Relaxed structures from a DFT study of an O vacancy holding one H in amorphous In-Al-Zn oxide (In:Al:Zn = 3:1:2)

They can include metastable forms and reference structures, such as a clean host or a free molecule. Learned potentials proposed many of the starting structures, and made any amorphous part.

A periodic cell (Al11HIn33O87Zn22, charge -1), relaxed in HSE06:
154
Lattice="12.4054 0 0 0 12.4054 0 0 0 12.4054" pbc="T T T"
O 5.989 5.147 0.016
Zn 0.894 6.111 0.093
O 2.578 7.241 0.149
Zn 11.03 7.58 0.083
O 8.452 9.494 0.06
In 0.555 10.99 0.063
O 5.278 9.798 0.212
O 1.798 4.47 0.302
In 7.69 1.871 0.443
In 3.994 5.799 0.411
O 8.264 4.121 0.523
In 10.341 4.483 0.612
O 3.741 0.3 0.758
O 11.812 9.328 0.799
Zn 0.842 2.78 0.894
In 6.732 8.389 0.898
Zn 10.502 1.129 1.242
In 9.957 10.289 1.191
In 5.465 11.608 1.241
O 11.402 2.821 1.308
In 3.959 2.432 1.536
O 12.085 6.484 1.524
In 3.186 8.941 1.536
O 7.693 6.557 1.646
O 6.184 2.559 1.747
O 4.782 7.552 1.706
O 4.178 4.461 2.012
O 1.012 11.48 1.984
In 6.828 4.599 2.168
O 1.947 1.985 2.277
O 8.914 1.839 2.362
O 9.925 8.366 2.426
O 10.315 11.905 2.466
O 9.943 5.221 2.633
Al 9.096 6.802 2.706
In 12.239 8.312 2.739
O 4.03 10.571 2.7
In 2.728 12.349 2.709
O 6.848 11.821 2.766
O 1.856 8.502 2.998
O 6.652 8.937 3.017
Zn 11.944 5.391 3.179
O 4.347 1.329 3.28
Zn 6.247 1.354 3.36
Al 5.446 7.675 3.359
Zn 12.06 11.571 3.376
O 5.676 5.976 3.625
Al 4.204 5.016 3.661
In 9.75 3.32 3.784
In 8.902 0.29 3.891
Zn 0.914 2.228 3.93
Al 7.002 10.453 3.874
O 11.971 3.647 3.955
O 7.763 4.19 4.072
O 2.691 5.702 4.169
O 11.658 9.824 4.157
O 11.882 6.915 4.344
O 8.716 7.196 4.411
O 8.666 10.624 4.358
O 0.324 0.471 4.613
Zn 2.373 7.557 4.6
O 4.404 8.233 4.696
In 9.807 8.962 4.66
O 3.1 12.167 4.829
O 7.247 1.128 4.918
O 4.55 3.805 4.886
In 4.126 10.358 4.956
O 10.018 1.608 5.084
Zn 3.799 1.817 5.115
O 6.088 10.617 5.332
O 2.025 2.677 5.51
Zn 6.366 3.906 5.514
In 8.515 5.686 5.748
O 10.056 4.338 5.792
Zn 12.017 3.889 5.889
In 2.684 4.667 6.003
Zn 11.5 0.749 6.099
Zn 12.252 9.862 6.096
O 1.4 8.214 6.184
In 1.621 11.627 6.155
O 6.532 5.766 6.391
In 12.104 6.953 6.414
Zn 5.263 7.222 6.351
O 10.745 8.549 6.528
O 4.888 1.733 6.789
O 0.737 5.193 6.764
In 6.872 1.155 6.938
O 3.642 6.339 6.909
O 7.531 3.346 7.096
O 3.451 10.546 7.113
O 11.882 2.402 7.153
In 9.639 2.731 7.162
Zn 6.546 10.208 7.202
O 11.327 11.542 7.269
Zn 1.467 2.274 7.447
O 8.433 9.832 7.352
O 8.782 0.889 7.634
O 5.417 8.682 7.638
O 2.978 3.646 7.835
O 8.851 6.262 7.823
In 2.668 8.664 7.78
O 1.612 0.394 7.888
Zn 9.237 8.184 7.906
In 9.455 11.422 8.114
Al 4.316 2.587 8.203
O 6.229 11.934 8.25
In 7.07 5.167 8.407
Zn 4.171 11.971 8.413
O 11.6 6.702 8.581
Zn 0.795 5.613 8.823
O 5.373 3.852 8.9
In 3.876 5.587 8.851
O 10.042 3.495 9.075
O 2.263 6.945 9.092
O 1.18 9.448 9.12
In 0.309 11.604 9.059
O 5.709 6.561 9.243
O 3.86 1.34 9.303
Al 5.651 8.308 9.348
Zn 11.683 8.499 9.588
O 1.181 4.009 9.734
H 11.307 10.253 9.723
O 11.353 0.775 9.814
In 10.06 5.748 9.805
O 9.579 8.145 9.888
O 6.879 9.484 9.971
In 11.917 2.775 10.132
O 4.113 8.749 10.141
O 8.889 11.677 10.113
Zn 8.665 3.017 10.338
O 8.053 5.004 10.325
In 6.754 11.715 10.338
O 4.526 11.534 10.489
O 3.616 4.941 10.821
In 2 8.222 10.752
O 1.403 11.834 10.832
Al 10.132 0.21 10.945
O 6.972 2.283 10.857
Al 8.218 8.695 10.871
In 5.478 3.655 11.004
In 3.012 0.741 11.137
O 0.074 7.459 11.15
Al 2.268 3.705 11.171
O 11.249 4.484 11.159
Al 4.15 10.056 11.296
O 1.291 2.154 11.439
O 7.183 7.4 11.516
O 9.521 1.661 11.75
O 3.8 2.678 11.837
Al 7.791 5.77 12.04
O 9.613 6.344 12.072
O 2.57 9.863 12.142
O 10.919 11.796 12.299
O 6.893 12.35 12.325

A periodic cell (Al11HIn33O87Zn22, charge +1), relaxed in r2SCAN:
154
Lattice="12.4054 0 0 0 12.4054 0 0 0 12.4054" pbc="T T T"
Zn 11.024 7.408 0.023
O 8.367 9.448 0.098
O 2.574 7.211 0.228
Zn 0.947 6.019 0.266
O 5.242 9.711 0.251
In 7.791 1.801 0.398
O 1.897 4.415 0.404
In 3.959 5.683 0.411
O 8.224 4.014 0.501
In 10.296 4.369 0.625
O 11.783 9.18 0.643
O 3.858 0.307 0.83
Zn 0.861 2.735 0.922
In 6.7 8.292 0.869
In 9.941 10.213 1.131
Zn 10.56 0.991 1.204
In 5.611 11.575 1.167
O 11.418 2.701 1.259
In 3.262 8.861 1.515
In 3.992 2.348 1.624
O 7.695 6.495 1.568
O 12.065 6.489 1.564
O 6.147 2.308 1.723
O 4.807 7.413 1.737
O 0.891 11.454 1.829
O 4.332 4.375 2.086
In 6.725 4.48 2.057
O 8.978 1.772 2.261
O 1.954 1.908 2.285
O 9.981 8.359 2.453
O 10.27 11.816 2.455
O 9.945 5.25 2.608
In 12.268 8.365 2.639
O 4.051 10.582 2.591
In 2.641 12.225 2.587
Al 9.042 6.808 2.688
O 6.856 11.787 2.806
O 6.628 8.923 3.007
O 1.893 8.661 3.053
Zn 11.914 5.475 3.253
Zn 12.027 11.628 3.281
Zn 6.193 1.27 3.419
Al 5.514 7.6 3.377
O 4.227 1.093 3.482
In 9.623 3.389 3.738
Al 4.254 5.031 3.703
O 5.757 5.927 3.711
In 8.823 0.28 3.836
Zn 0.833 2.329 3.821
O 7.596 3.89 3.837
O 11.882 3.679 3.906
Al 6.979 10.412 3.916
O 2.661 5.604 4.094
O 11.77 9.856 4.169
O 8.643 7.247 4.343
O 12.322 6.988 4.386
O 8.637 10.618 4.414
Zn 2.119 7.382 4.495
O 0.102 0.574 4.608
In 4.045 10.175 4.645
O 4.381 8.113 4.654
In 9.855 9.015 4.67
O 2.343 11.309 4.828
O 7.145 0.929 5.002
O 4.602 3.943 5.042
O 9.772 1.745 5.092
Zn 4.002 2.083 5.088
O 5.92 10.541 5.309
O 2.074 2.494 5.378
Zn 6.559 4.329 5.394
Zn 0.86 9.981 5.382
Zn 11.905 4.004 5.818
O 9.961 4.535 5.757
In 2.631 4.681 5.991
In 1.658 0.46 6.083
Zn 11.168 0.813 6.069
In 8.867 6.252 6.108
O 1.555 8.369 6.211
Zn 5.265 7.261 6.325
O 6.749 6.064 6.402
O 10.329 7.974 6.441
In 12.228 7.055 6.567
O 0.713 5.179 6.698
O 4.718 1.666 6.828
O 3.609 6.418 6.899
H 11.717 11.207 6.908
In 6.768 1.323 6.977
O 11.768 2.469 7.014
O 7.424 3.494 7.024
O 0.277 11.034 6.981
In 9.53 2.906 7.1
Zn 6.525 10.312 7.177
O 8.41 9.966 7.302
O 5.161 8.841 7.615
O 2.912 3.749 7.831
In 2.966 8.676 7.795
In 9.506 11.74 7.83
O 1.616 0.975 8.021
Zn 1.089 2.863 8.009
O 8.554 1.266 8.07
Zn 9.158 8.41 8.094
O 2.813 10.76 8.076
Al 4.19 2.608 8.205
O 8.77 6.388 8.235
O 6.171 11.986 8.227
In 6.964 5.204 8.408
O 11.549 6.702 8.64
Zn 4.206 11.999 8.632
In 3.743 5.635 8.846
O 5.288 3.871 8.87
In 0.923 11.623 9.011
O 10.057 3.477 9.078
O 5.589 6.639 9.145
O 2.129 7.148 9.072
Al 5.593 8.372 9.335
O 3.969 1.428 9.432
Zn 0.615 5.782 9.47
O 11.531 0.55 9.739
O 1.102 3.955 9.723
In 9.972 5.5 9.824
Zn 11.542 8.35 9.793
O 6.844 9.496 9.907
O 8.967 11.609 9.932
Zn 8.554 2.589 9.959
O 9.643 8.498 9.986
O 4.053 8.796 10.143
O 0.441 9.705 10.09
O 7.822 4.74 10.33
In 6.87 11.904 10.288
In 11.804 2.565 10.396
O 4.695 11.606 10.666
Al 10.205 0.072 10.816
O 6.914 1.963 10.77
O 3.483 4.988 10.785
In 5.575 3.548 10.92
In 1.937 8.243 10.86
Al 8.156 8.761 10.87
O 1.665 11.934 10.894
O 0.16 7.038 11.133
Al 2.268 3.687 11.198
O 11.32 4.397 11.235
In 3.183 0.812 11.254
Al 4.164 10.091 11.313
O 7.186 7.352 11.425
O 9.646 1.627 11.508
O 1.304 2.162 11.487
O 3.848 2.759 11.907
O 9.577 6.223 11.909
Al 7.73 5.688 11.953
O 2.587 9.853 12.176
In 0.53 10.854 12.225
O 10.907 11.716 12.252
O 5.95 5.061 12.381
O 7.175 12.208 12.366

A periodic cell (Al11HIn33O87Zn22, charge +1), relaxed in HSE06:
154
Lattice="12.4054 0 0 0 12.4054 0 0 0 12.4054" pbc="T T T"
Zn 11.038 7.391 0.042
O 8.374 9.448 0.104
O 2.601 7.211 0.211
Zn 0.973 6.04 0.284
O 5.249 9.712 0.255
In 7.76 1.796 0.402
O 1.899 4.421 0.392
In 3.966 5.681 0.406
O 8.213 4.02 0.498
In 10.277 4.348 0.608
O 11.787 9.189 0.656
O 3.866 0.322 0.827
Zn 0.862 2.741 0.916
In 6.707 8.293 0.874
In 9.953 10.214 1.12
Zn 10.528 1.005 1.184
O 11.414 2.707 1.242
In 5.601 11.572 1.151
In 3.262 8.856 1.508
In 3.992 2.358 1.625
O 7.695 6.499 1.573
O 12.083 6.5 1.573
O 6.139 2.323 1.732
O 4.808 7.426 1.732
O 0.898 11.474 1.823
O 4.322 4.385 2.081
In 6.731 4.487 2.054
O 8.957 1.77 2.264
O 1.958 1.919 2.284
O 9.986 8.352 2.447
O 10.263 11.816 2.44
O 9.949 5.24 2.589
In 12.265 8.365 2.641
O 4.026 10.588 2.576
In 2.644 12.24 2.565
Al 9.05 6.8 2.682
O 6.837 11.777 2.79
O 1.889 8.64 3.025
O 6.627 8.921 3.004
Zn 11.901 5.475 3.253
Zn 12.022 11.622 3.272
Zn 6.175 1.241 3.413
Al 5.509 7.604 3.369
O 4.211 1.102 3.483
In 9.617 3.389 3.741
Al 4.253 5.035 3.699
O 5.749 5.933 3.7
In 8.824 0.281 3.832
Zn 0.833 2.326 3.833
O 7.609 3.925 3.827
O 11.874 3.677 3.908
Al 6.981 10.412 3.906
O 2.668 5.603 4.112
O 11.771 9.848 4.166
O 8.67 7.239 4.339
O 12.322 6.991 4.386
O 8.64 10.612 4.396
Zn 2.089 7.377 4.483
O 0.101 0.561 4.614
O 4.389 8.125 4.649
In 4.054 10.177 4.615
In 9.857 9.009 4.653
O 2.356 11.29 4.855
O 7.146 0.92 4.991
O 4.601 3.95 5.035
O 9.767 1.746 5.077
Zn 3.996 2.095 5.1
O 5.916 10.54 5.292
O 2.07 2.477 5.396
Zn 6.562 4.333 5.39
Zn 0.854 9.977 5.401
Zn 11.893 4 5.823
O 9.947 4.53 5.765
In 2.643 4.696 6.003
In 1.646 0.445 6.071
Zn 11.158 0.818 6.074
In 8.871 6.251 6.103
O 1.549 8.356 6.224
Zn 5.267 7.261 6.327
O 6.762 6.07 6.4
O 10.332 7.974 6.425
In 12.223 7.053 6.566
O 0.717 5.189 6.667
O 4.739 1.683 6.836
O 3.618 6.415 6.918
H 11.721 11.191 6.94
In 6.773 1.319 6.963
O 11.758 2.474 7.021
O 7.421 3.499 7.026
O 0.273 11.015 7.005
In 9.521 2.907 7.106
Zn 6.519 10.314 7.167
O 8.403 9.977 7.319
O 5.155 8.838 7.626
O 2.926 3.752 7.827
In 2.966 8.661 7.795
In 9.501 11.743 7.827
O 1.606 0.944 8.003
O 8.546 1.26 8.038
Zn 1.111 2.842 7.989
Zn 9.162 8.412 8.09
O 2.815 10.725 8.118
Al 4.202 2.613 8.214
O 8.778 6.385 8.222
O 6.168 11.983 8.232
In 6.973 5.207 8.403
O 11.555 6.701 8.64
Zn 4.207 11.992 8.647
O 5.292 3.878 8.885
In 3.761 5.637 8.856
In 0.949 11.604 9.019
O 10.034 3.478 9.075
O 5.602 6.64 9.138
O 2.15 7.15 9.085
Al 5.595 8.37 9.341
O 3.947 1.428 9.428
Zn 0.621 5.787 9.482
O 1.102 3.947 9.716
O 11.532 0.589 9.769
In 9.96 5.494 9.818
Zn 11.547 8.344 9.804
O 6.849 9.489 9.922
O 8.968 11.632 9.926
Zn 8.552 2.61 9.992
O 9.644 8.507 9.986
O 0.45 9.703 10.104
O 4.067 8.784 10.161
O 7.835 4.77 10.323
In 6.874 11.851 10.282
In 11.827 2.577 10.391
O 4.691 11.598 10.671
Al 10.201 0.086 10.821
O 6.909 2.009 10.797
O 3.49 4.981 10.783
In 5.562 3.56 10.93
In 1.944 8.249 10.859
Al 8.165 8.751 10.881
O 1.66 11.941 10.905
O 0.174 7.042 11.14
Al 2.273 3.686 11.197
O 11.293 4.382 11.22
In 3.181 0.816 11.255
Al 4.168 10.083 11.318
O 7.189 7.355 11.44
O 1.314 2.168 11.486
O 9.614 1.607 11.553
O 3.85 2.758 11.91
O 9.583 6.218 11.907
Al 7.736 5.691 11.954
O 2.592 9.847 12.176
In 0.528 10.859 12.228
O 10.909 11.7 12.237
O 7.137 12.218 12.342
O 5.948 5.066 12.38

A periodic cell (Al11HIn33O87Zn22, charge +1), relaxed in r2SCAN:
154
Lattice="12.4054 0 0 0 12.4054 0 0 0 12.4054" pbc="T T T"
O 2.603 7.221 0.097
Zn 11.01 7.489 0.058
O 8.383 9.497 0.075
O 5.227 9.722 0.111
Zn 0.91 6.079 0.157
O 1.827 4.459 0.339
In 3.982 5.715 0.366
In 7.744 1.853 0.454
O 8.254 4.071 0.539
In 10.34 4.445 0.654
O 11.765 9.24 0.691
O 3.861 0.316 0.789
Zn 0.854 2.773 0.948
In 6.712 8.321 0.862
Zn 10.561 1.046 1.239
In 9.933 10.257 1.168
In 5.543 11.505 1.203
O 11.41 2.759 1.339
In 3.221 8.887 1.459
O 7.717 6.531 1.649
O 12.081 6.484 1.558
In 4.005 2.387 1.652
O 4.802 7.474 1.685
O 6.188 2.462 1.824
O 0.909 11.496 1.798
O 4.28 4.446 2.055
In 6.8 4.573 2.154
O 8.965 1.82 2.34
O 1.98 1.948 2.288
O 9.957 8.386 2.487
O 10.323 11.859 2.472
O 4.1 10.522 2.591
In 2.684 12.222 2.56
O 9.995 5.249 2.666
Al 9.094 6.815 2.746
In 12.226 8.366 2.68
O 6.882 11.818 2.768
O 1.856 8.554 2.944
O 6.65 8.931 3.002
Zn 12.005 5.422 3.219
Al 5.431 7.688 3.346
Zn 12.126 11.583 3.326
Zn 6.196 1.231 3.405
O 4.268 1.153 3.457
Al 4.214 5.078 3.674
O 5.695 6.008 3.7
In 9.768 3.34 3.778
In 8.889 0.286 3.876
Zn 0.924 2.247 3.892
Al 6.949 10.445 3.885
O 12.016 3.666 3.973
O 7.793 4.225 4.051
O 2.647 5.666 4.159
O 11.735 9.86 4.208
O 12.272 6.939 4.39
O 8.603 10.644 4.42
O 8.812 7.217 4.466
Zn 2.055 7.475 4.521
O 2.421 11.511 4.534
O 0.191 0.557 4.598
O 4.346 8.194 4.666
In 9.819 9.053 4.735
O 4.56 3.891 4.946
In 3.958 10.266 4.885
O 7.225 1.096 4.962
O 9.928 1.663 5.147
Zn 3.923 2.021 5.11
O 5.919 10.644 5.272
Zn 6.419 4.032 5.469
O 2.059 2.469 5.555
O 10.138 4.396 5.821
In 8.574 5.726 5.821
Zn 12.058 3.808 5.91
In 2.645 4.683 6.002
Zn 0.068 9.804 6.026
In 1.764 0.145 6.138
Zn 11.368 0.649 6.105
Zn 5.264 7.213 6.203
O 1.404 8.364 6.254
O 6.564 5.859 6.404
In 12.095 6.944 6.498
O 10.763 8.566 6.582
H 10.27 11.758 6.574
O 4.79 1.693 6.84
O 0.735 5.155 6.813
O 3.602 6.451 6.893
In 6.834 1.283 6.962
O 7.543 3.447 7.029
O 0.149 11.42 7.017
O 11.914 2.291 7.146
In 9.644 2.76 7.142
Zn 6.394 10.268 7.119
O 3.29 10.706 7.13
O 8.268 9.777 7.27
In 3.002 8.607 7.639
O 5.247 8.715 7.557
O 3.022 3.778 7.834
O 8.867 6.293 7.915
Zn 9.194 8.229 7.917
O 8.625 1.116 7.989
Zn 1.347 2.612 7.964
In 9.158 11.505 7.967
O 2.006 0.742 8.11
Al 4.33 2.683 8.213
O 6.21 11.97 8.203
In 7.045 5.262 8.435
Zn 4.12 12.143 8.408
O 11.55 6.604 8.614
In 3.841 5.672 8.849
O 5.413 3.947 8.853
Zn 0.768 5.603 8.941
O 2.147 7.084 9.02
In 0.606 11.737 9.045
O 10.088 3.437 9.097
O 5.656 6.658 9.248
Al 5.589 8.396 9.296
O 4.139 1.601 9.531
O 1.127 3.85 9.631
O 11.387 0.593 9.718
Zn 11.516 8.314 9.712
In 10.072 5.545 9.818
O 0.432 9.698 9.843
O 9.586 8.415 9.868
O 6.8 9.526 9.941
O 3.972 8.867 9.954
O 8.883 11.557 10.036
Zn 8.584 2.821 10.156
In 11.818 2.618 10.32
O 8.021 4.871 10.304
In 6.726 11.862 10.313
O 4.525 11.599 10.464
O 3.522 4.906 10.743
O 6.943 2.111 10.825
In 1.865 8.241 10.753
Al 8.166 8.782 10.844
O 1.577 11.94 10.836
Al 10.115 0.109 10.863
In 5.434 3.512 10.93
O 0.065 7.189 11.143
In 3.133 0.809 11.213
Al 2.227 3.678 11.184
O 11.328 4.405 11.237
Al 4.095 10.091 11.212
O 1.246 2.155 11.486
O 7.232 7.373 11.458
O 9.585 1.632 11.612
O 3.762 2.743 11.971
Al 7.77 5.706 11.965
O 9.613 6.263 11.969
O 2.536 9.851 12.091
O 10.892 11.728 12.236
O 5.976 5.068 12.338
In 0.519 10.884 12.26
O 7.001 12.292 12.345

A periodic cell (Al11HIn33O87Zn22, charge +1), relaxed in HSE06:
154
Lattice="12.4054 0 0 0 12.4054 0 0 0 12.4054" pbc="T T T"
O 2.602 7.209 0.117
Zn 11.033 7.471 0.114
O 8.426 9.493 0.053
O 5.266 9.718 0.111
Zn 0.914 6.071 0.174
O 1.788 4.438 0.302
In 3.984 5.715 0.374
In 7.706 1.831 0.469
O 8.249 4.068 0.53
In 10.323 4.394 0.613
O 11.796 9.258 0.727
O 3.852 0.355 0.818
In 6.739 8.34 0.832
Zn 0.844 2.753 0.92
In 5.532 11.532 1.134
Zn 10.52 1.057 1.208
In 9.964 10.266 1.15
O 11.399 2.755 1.327
In 3.219 8.829 1.449
O 7.736 6.542 1.626
O 12.142 6.545 1.602
In 3.972 2.4 1.652
O 4.831 7.468 1.654
O 6.161 2.482 1.842
O 0.925 11.493 1.839
O 4.128 4.438 2.029
In 6.862 4.55 2.159
O 8.938 1.816 2.332
O 1.944 1.943 2.301
O 9.974 8.38 2.467
O 4.066 10.529 2.469
O 10.327 11.866 2.463
O 10.015 5.239 2.614
In 2.669 12.263 2.602
Al 9.122 6.802 2.707
In 12.266 8.402 2.695
O 6.816 11.81 2.741
O 1.905 8.615 3.006
O 6.677 8.918 2.964
Zn 11.999 5.428 3.214
Al 5.545 7.587 3.281
Zn 6.136 1.207 3.43
Zn 12.113 11.607 3.354
O 4.21 1.206 3.492
Al 4.198 5.062 3.641
O 5.746 5.892 3.567
In 9.794 3.333 3.767
Al 6.964 10.441 3.845
In 8.889 0.3 3.872
Zn 0.95 2.241 3.963
O 12.002 3.659 3.953
O 7.838 4.212 4.052
O 2.687 5.726 4.175
O 11.715 9.858 4.209
O 12.276 6.946 4.403
O 8.807 7.194 4.422
O 8.607 10.645 4.376
Zn 1.961 7.458 4.549
In 4.045 10.091 4.534
O 4.481 8.085 4.603
O 2.611 11.456 4.601
O 0.358 0.477 4.684
In 9.796 9.032 4.666
O 4.562 3.915 4.926
O 7.219 1.052 4.956
O 9.974 1.644 5.094
Zn 3.82 2.083 5.153
O 5.896 10.585 5.212
Zn 6.414 4.037 5.443
O 2.009 2.732 5.587
O 10.127 4.404 5.81
In 8.567 5.721 5.795
Zn 12.06 3.853 5.889
In 2.673 4.772 6.021
Zn 11.458 0.704 6.104
Zn 12.344 9.744 6.072
Zn 5.272 7.248 6.263
O 1.366 8.37 6.289
In 1.838 12.158 6.303
O 6.561 5.869 6.371
In 12.059 6.934 6.515
O 10.699 8.517 6.527
H 10.284 11.775 6.533
O 4.804 1.77 6.826
O 0.734 5.197 6.819
In 6.808 1.29 6.947
O 3.591 6.521 6.937
O 7.535 3.459 7.015
O 11.841 2.356 7.139
In 9.631 2.768 7.127
Zn 6.384 10.294 7.076
O 0.072 11.316 7.112
O 8.253 9.807 7.271
O 3.055 10.748 7.54
O 5.191 8.785 7.565
In 2.949 8.628 7.69
Zn 1.37 2.651 7.774
O 8.61 1.106 7.907
O 3.073 3.846 7.854
O 8.845 6.288 7.882
Zn 9.158 8.232 7.904
In 9.184 11.524 7.917
O 1.831 0.797 8.058
Al 4.33 2.691 8.237
O 6.196 11.966 8.208
In 7.048 5.239 8.41
O 11.531 6.614 8.631
Zn 4.146 12.084 8.555
O 5.429 3.928 8.911
Zn 0.767 5.626 8.945
In 3.845 5.692 8.873
O 10.049 3.433 9.088
O 2.146 7.106 9.063
In 0.614 11.74 9.104
O 5.673 6.675 9.177
Al 5.583 8.41 9.285
O 4.059 1.519 9.466
O 1.145 3.869 9.604
O 11.404 0.624 9.747
In 10.059 5.535 9.805
Zn 11.509 8.314 9.76
O 9.582 8.411 9.842
O 6.819 9.513 9.937
O 0.41 9.713 9.944
O 3.997 8.841 10.004
O 8.916 11.579 9.986
In 11.87 2.642 10.226
Zn 8.592 2.853 10.221
O 8.021 4.908 10.304
In 6.771 11.769 10.3
O 4.575 11.593 10.556
O 3.531 4.935 10.764
In 1.851 8.251 10.788
Al 8.186 8.762 10.835
Al 10.123 0.119 10.863
O 6.939 2.173 10.883
O 1.612 11.928 10.876
In 5.465 3.575 10.98
In 3.136 0.829 11.23
Al 2.23 3.684 11.159
O 11.291 4.368 11.198
O 0.066 7.186 11.172
Al 4.108 10.071 11.24
O 1.264 2.156 11.451
O 7.243 7.375 11.452
O 9.546 1.593 11.661
O 3.782 2.752 11.942
Al 7.789 5.725 11.985
O 9.634 6.254 11.98
O 2.554 9.83 12.115
O 10.909 11.712 12.217
In 0.539 10.894 12.292
O 7.012 12.282 12.309
O 5.983 5.096 12.379

A periodic cell (Al11HIn33O87Zn22, charge +1), relaxed in r2SCAN:
154
Lattice="12.4054 0 0 0 12.4054 0 0 0 12.4054" pbc="T T T"
O 2.643 7.253 0.15
Zn 11.078 7.419 0.067
O 8.433 9.47 0.059
O 5.247 9.734 0.177
In 7.787 1.765 0.433
O 1.844 4.433 0.377
In 4.025 5.735 0.388
Zn 1.031 6.113 0.354
O 8.268 4.02 0.503
In 10.332 4.369 0.637
O 11.792 9.207 0.685
O 3.831 0.314 0.798
In 6.739 8.345 0.802
Zn 0.838 2.755 0.917
In 9.961 10.226 1.171
In 5.558 11.564 1.188
Zn 10.599 0.967 1.293
O 11.408 2.708 1.357
O 7.758 6.511 1.483
In 3.319 8.885 1.461
In 3.973 2.388 1.579
O 12.122 6.555 1.632
O 6.166 2.394 1.657
O 4.886 7.436 1.66
O 0.926 11.429 1.883
O 4.26 4.408 2.044
In 6.79 4.482 2.072
O 8.981 1.712 2.287
O 1.946 1.913 2.258
O 10.011 8.36 2.514
O 10.348 11.763 2.549
O 10.002 5.255 2.625
O 4.083 10.538 2.598
In 2.697 12.25 2.631
Al 9.065 6.791 2.655
In 12.293 8.436 2.73
O 6.858 11.817 2.777
O 1.932 8.611 2.94
O 6.701 8.957 2.912
Zn 6.257 1.311 3.338
Zn 11.976 5.518 3.297
Al 5.661 7.569 3.29
O 4.315 1.252 3.377
Zn 12.124 11.567 3.403
O 5.851 5.865 3.544
In 9.726 3.313 3.737
Al 4.288 5.071 3.663
Zn 0.886 2.334 3.826
In 8.875 0.239 3.891
O 11.953 3.714 3.943
O 7.709 3.89 3.862
Al 6.881 10.442 3.892
O 2.712 5.677 4.103
O 8.497 7.199 4.265
O 11.719 9.839 4.369
O 0.028 7.023 4.481
Zn 2.147 7.466 4.498
O 8.54 10.614 4.469
O 0.293 0.551 4.643
O 4.575 8.006 4.586
In 9.723 8.978 4.66
In 3.858 9.997 4.703
O 2.724 11.705 4.71
O 7.202 1.037 4.932
Zn 4.088 2.144 5.022
O 4.649 4.004 5.023
O 10.005 1.609 5.062
O 5.811 10.528 5.274
O 2.145 2.597 5.367
Zn 6.598 4.104 5.42
O 9.951 4.424 5.762
O 2.192 9.027 5.795
Zn 11.915 3.999 5.856
In 2.633 4.73 5.968
In 8.758 6.093 5.976
Zn 0.321 9.876 6.032
In 1.949 0.54 6.059
Zn 11.465 0.779 6.139
Zn 5.272 7.208 6.277
O 10.137 7.777 6.339
O 6.678 5.891 6.386
In 12.075 6.995 6.632
O 0.708 5.203 6.736
O 4.747 1.671 6.789
In 6.813 1.159 6.933
O 3.56 6.491 6.901
O 11.789 2.496 7.08
In 9.565 2.744 7.09
O 7.454 3.294 7.102
Zn 6.526 10.297 7.084
O 11.655 11.374 7.186
H 0.178 8.685 7.268
O 8.437 9.871 7.275
O 8.815 0.823 7.561
O 5.199 8.831 7.581
In 2.987 8.724 7.735
O 2.958 3.779 7.805
O 1.483 0.953 7.956
Zn 1.147 2.895 7.99
Zn 9.09 8.215 8.019
In 9.619 11.402 8.021
O 2.641 10.814 8.064
Al 4.234 2.622 8.175
O 8.745 6.257 8.16
O 6.133 11.95 8.213
In 6.955 5.147 8.416
Zn 4.116 12 8.61
O 11.458 6.609 8.721
In 3.727 5.674 8.841
O 5.305 3.865 8.895
O 2.096 7.199 9.027
In 0.72 11.643 8.971
O 9.997 3.367 9.077
O 5.6 6.637 9.129
Al 5.602 8.378 9.3
O 3.869 1.434 9.366
Zn 0.621 5.806 9.511
O 11.415 0.549 9.735
O 1.113 3.974 9.7
In 9.969 5.453 9.81
Zn 11.512 8.321 9.791
O 9.618 8.568 9.863
O 6.831 9.525 9.898
O 8.941 11.594 10.014
O 4.046 8.828 10.067
O 0.36 9.719 10.08
Zn 8.556 2.807 10.214
In 11.814 2.556 10.318
In 6.809 11.892 10.288
O 7.88 4.774 10.359
O 4.632 11.63 10.601
O 6.907 1.982 10.754
O 3.489 5.001 10.778
In 1.912 8.299 10.812
Al 8.182 8.805 10.824
O 1.545 11.973 10.847
Al 10.152 0.109 10.893
In 5.538 3.544 10.951
In 3.106 0.805 11.222
Al 2.245 3.712 11.192
O 11.273 4.333 11.205
O 0.185 7.05 11.155
Al 4.153 10.104 11.257
O 7.24 7.378 11.38
O 1.259 2.183 11.468
O 9.599 1.646 11.584
O 3.8 2.748 11.865
O 9.643 6.246 11.908
Al 7.78 5.733 11.993
O 2.584 9.89 12.121
In 0.54 10.886 12.275
O 10.899 11.768 12.314
O 7.103 12.208 12.35
O 5.99 5.068 12.36
